Fe₇Ru [P6̄m2, #187] by TPSS (remark: doubtful) -> electronic density of states near the Fermi level (within about 0.4 eV) 1.248 states/eV per atom
WMoC [Pnc2] by r2SCAN+rVV10 -> electronic density of states near the Fermi level (within about 0.4 eV) 0.503 states/eV per atom
InAl₃C₃ [P6̄m2, #187] by r2SCAN meta-GGA -> electronic density of states near the Fermi level (within about 0.4 eV) 0.205 states/eV per atom
Nb₄AsP₃ [C2, #5] by DFT-LDA (remark: doubtful: the average over energy may be far from the value at the Fermi level itself, and can even change the other way) -> electronic density of states near the Fermi level (within about 0.4 eV) 0.281 states/eV per atom
ZrTi2N3 [P-3m1], neutral Zr vacancy, 24-atom cell by DFT-LDA -> electronic density of states near the Fermi level (within about 0.4 eV) 0.356 states/eV per atom
SrCu₂Sb₂ [P4/nmm, #129], neutral Cu_Sb (4-fold site), 30-atom supercell by DFT (PBEsol) -> electronic density of states near the Fermi level (within about 0.4 eV) 0.280 states/eV per atom
Sc2PCl3 [P4/mmm] by DFT (PBE) (remark: doubtful) -> electronic density of states near the Fermi level (within about 0.4 eV) 0.277 states/eV per atom
HfNbCN [R3m, #160], Zr_Hf, substitution level 1/7 by DFT-LDA -> electronic density of states near the Fermi level (within about 0.4 eV) 0.309 states/eV per atom